Simulation summary

r²SCAN with HSE06 band edges run on RbLuO2 (space group R-3m), Cl on O's site, in the growth that favours it most (remark: further charges may be stable) finished: formation energy ΔEf with the Fermi level at the center of the bandgap = 1.87 eV
r²SCAN with HSE06 band edges run on TaLuO4 (space group #88), Ta interstitial, at the defect's most favorable μ limit (remark: further charges may be stable; From another starting structure this defect rearranged the whole cell, so a lower form exists, its energies are upper limits, and its levels may be wrong) finished: formation energy ΔEf with the Fermi level at the center of the bandgap = 0.41 eV
r²SCAN with HSE06 band edges run on CsK2Ho(PO4)2 (space group P-3m1), K on Ho's site, in the growth that favours it most (remark: further charges may be stable) finished: formation energy ΔEf with the Fermi level at the center of the bandgap = -0.95 eV
r²SCAN with HSE06 band edges run on Al2BeSiN4 (space group #121), P substitutional on Si, at the defect's most favorable μ limit finished: formation energy ΔEf with the Fermi level at the center of the bandgap = -0.62 eV
r²SCAN with HSE06 band edges run on TiGe2O6 (space group C2/c), Al on Ti's site, in the growth that favours it most finished: formation energy ΔEf with the Fermi level at the center of the bandgap = 1.03 eV
r²SCAN with HSE06 band edges run on W2InAgO8 (space group #13), Nb substitutional on W, at the defect's most favorable μ limit (remark: further charges may be stable) finished: formation energy ΔEf with the Fermi level at the center of the bandgap = 0.54 eV
r²SCAN with HSE06 band edges run on Sc3YSe6 (space group #11), Mn substitutional on Sc, lattice site 2e (0.71, 0.25, 0.98), growth environment where the defect forms most readily finished: formation energy ΔEf with the Fermi level at the center of the bandgap = 0.34 eV
r²SCAN with HSE06 band edges run on cubic ScF3, F interstitial, at the defect's most favorable μ limit finished: formation energy ΔEf with the Fermi level at the center of the bandgap = -0.12 eV
r²SCAN with HSE06 band edges run on Ba4B2ON4 (space group Cmce), La on Ba's site, site 8f at 0 0.19 0.31, in the growth that favours it most (remark: further charges may be stable) finished: formation energy ΔEf with the Fermi level at the center of the bandgap = -0.33 eV
r²SCAN with HSE06 band edges run on Hf3O3N2 (space group #8), Nb substitutional on Hf, Wyckoff 2a (0.73, 0, 0.88), at the chemical potential limit that most favors the defect (remark: further charges may be stable) finished: formation energy ΔEf with the Fermi level at the center of the bandgap = 0.41 eV
r²SCAN with HSE06 band edges run on Al3LiCs2F12 (space group #166), Si substitutional on Al, at the defect's most favorable μ limit finished: formation energy ΔEf with the Fermi level at the center of the bandgap = -0.35 eV
r²SCAN with HSE06 band edges run on monoclinic HfO2 (space group P21/c), Gd on Hf's site, in the growth that favours it most finished: formation energy ΔEf with the Fermi level at the center of the bandgap = 0.03 eV